First-principles data

[rev-vdW-DF2] N₂H₄ adsorbed on the (0001) surface of ruthenium precovered with 1.3 dmpd per nm², 1.59 nm² cell, dmpd: 2,4-dimethylpentadienyl: shortest bond from adsorbate N to surface Ru = 2.20 Å, N-H bond length within the adsorbate = 1.03 Å, N-N bond length within the adsorbate = 1.47 Å